Computed values

* Cd2Pb8SSe6Te3 in Pm, monoclinic: PBEsol hole effective mass (harmonic mean over directions) 0.223 mₑ, ΔH_mix relative to Pb4CdS2Se3 (R3m) and Pb4CdTe2Se3 (R3m) 6.206 meV atom⁻¹
* Ga2TeS in P2/m: SCAN hole effective mass (harmonic mean over directions) 0.322 mₑ
* GeSe in R-3m, rhombohedral, isolated sheet, 1 monolayer: TPSS hole effective mass (harmonic mean over directions) 1.779 mₑ
* hexagonal GaS: rev-vdW-DF2 hole effective mass (harmonic mean over directions) 0.378 mₑ
* BiBrCaS2 in C2/m, monoclinic: PBEsol hole effective mass (harmonic mean over directions) 2.325 mₑ, modulus of rigidity (Hill average) 18.61 GPa, isotropic Young's modulus in the Voigt–Reuss–Hill (VRH) scheme 47.34 GPa, ν (Hill average) 0.272, longitudinal sound velocity v_l (polycrystalline) 3.470 km s⁻¹
* Al2MgS2Se2 in C2, monoclinic: AM05 hole effective mass (harmonic mean over directions) 1.234 mₑ, ΔH_mix relative to MgAl2Se4 (I-42m) and MgAl2S4 (I-42m) 1.806 meV atom⁻¹
* BaO4Pb3 in Pm, monoclinic: rev-vdW-DF2 hole effective mass (harmonic mean over directions) 0.926 mₑ
* CdP2Si chalcopyrite: r²SCAN+D4 hole effective mass (harmonic mean over directions) 0.297 mₑ; vs measured: hole mass = 0.7 m_e (chalcopyrite)
* Ga2InP2Sb in Cm, monoclinic: r²SCAN+D4+SOC hole effective mass (harmonic mean over directions) 0.131 mₑ
* Cu2Hf4LaN8Y in Amm2, orthorhombic: HISS hole effective mass (harmonic mean over directions) 0.562 mₑ
* As2BiK4Mg4Sb in I4mm, tetragonal: HSE06 (remark: doubtful) hole effective mass (harmonic mean over directions) 0.527 mₑ
* Bi2O6W in C2/m, monoclinic: r2SCAN (remark: doubtful) hole effective mass (harmonic mean over directions) 1.985 mₑ
* Mg2SeI2 in R-3m, sheet, 1 layer: rev-vdW-DF2 hole effective mass (harmonic mean over directions) 0.458 mₑ
* Ga2SSe in P2/m, monoclinic, isolated sheet, 2 monolayers: r²SCAN+D3(BJ) hole effective mass (harmonic mean over directions) 3.726 mₑ
* F7In3Se in P3m1, trigonal: OFR2 (remark: doubtful) hole effective mass (harmonic mean over directions) 3.356 mₑ
* F2Li5NaTe2 in I4/mmm, tetragonal: HSE06 hole effective mass (harmonic mean over directions) 0.354 mₑ, modulus of rigidity (Hill average) 28.58 GPa, isotropic Young's modulus in the Voigt–Reuss–Hill (VRH) scheme 69.52 GPa, highest Gamma-point phonon wavenumber of the calculated cell 440.5 1/cm, ΔH_mix relative to Na3TeF (Pm-3m) and Li3TeF (Pm-3m) 25.81 meV atom⁻¹, ν (Hill average) 0.216
* Cs2Cd2OSe2 in C2/m: EV93 hole effective mass (harmonic mean over directions) 0.905 mₑ
* AgAl2CuS2Te2 in P1, triclinic: WC hole effective mass (harmonic mean over directions) 0.366 mₑ, modulus of rigidity (Hill average) 22.08 GPa, isotropic Young's modulus in the Voigt–Reuss–Hill (VRH) scheme 59.61 GPa, highest Gamma-point phonon wavenumber of the calculated cell 422.1 1/cm, ΔH_mix relative to CuAlSTe (Cc) and AgAlSTe (Cc) 6.378 meV atom⁻¹, ν (Hill average) 0.350
* Cl2FLa in Cmcm, orthorhombic: r2SCAN hole effective mass (harmonic mean over directions) 1.335 mₑ
* BrI in Cmcm: TASK hole effective mass (harmonic mean over directions) 1.400 mₑ
* MgZnGa2Al2O8 in Imm2: PBEsol (remark: doubtful) hole effective mass (harmonic mean over directions) 1.971 mₑ
* Ag2KO4V in I-42m, tetragonal: PBEsol hole effective mass (harmonic mean over directions) 0.963 mₑ
* Ba4Br4Ge in C2/m, monoclinic: rev-vdW-DF2 (remark: doubtful) hole effective mass (harmonic mean over directions) 0.615 mₑ
* Br3CsPd in C2/c, monoclinic: LDA (VWN) (remark: doubtful) hole effective mass (harmonic mean over directions) 3.183 mₑ